First-principles data

## Mg2Fe3Ga in R-3m
SevenNet-l3i5 (machine-learned potential) results
heat of formation: -0.07 eV per atom

## SrAgO2 in Cmmm, #65
MACE-MPA-0 (machine-learned potential) results
heat of formation: -1.57 eV per atom

## monoclinic wolframite-type CuWO4 in P2/c
DFT-PBEsol results
remark: not the ground state
heat of formation: -1.61 eV per atom
measured: CuWO4 (P-1): formation enthalpy -1105 kJ/mol (298 K)

## CO2 in Pa-3
BEEF-vdW results
heat of formation: -1.43 eV per atom

## Cr7Si in I4/mmm
DFT-r2SCAN results
remark: doubtful: the reference from which the result counts may be unsound
heat of formation: 0.12 eV per atom

## BaAgBr6 in R-3m, #166
DFT-r2SCAN results
heat of formation: -1.11 eV per atom

## WMoRuCo5 in C2, #5
DFT-r2SCAN results
heat of formation: 0.11 eV per atom

## ZrAgAl in P-62m, #189
DFT-PBEsol results
heat of formation: -0.28 eV per atom